{"compound": "bare (001) face of TiSi2 in the C54 structure versus a-SiO2 with an areal OH density of 4.1 nm⁻²", "system": "initial uptake of Mo(CO)6 with no inhibitor, precursor at 10 Pa", "method": "transition-state theory on optB88-vdW//r2SCAN+rVV10 (no better than guessing on published processes)", "remark": "r2SCAN+rVV10 missed its lab check on sticking probabilities; first steps on ideal surfaces, not a film's selectivity; one patch of a glass that a learned potential made; the slab has a lower form; this approach missed its lab check on selectivity; uptake on TiSi2(001) may be too high", "log10 of the uptake rate on TiSi2(001) over that on SiO2 (150 °C)": 7.1, "log10 of the uptake rate on TiSi2(001) over that on SiO2 (250 °C)": 6.6, "log10 of the uptake rate on TiSi2(001) over that on SiO2 (350 °C)": 6.2}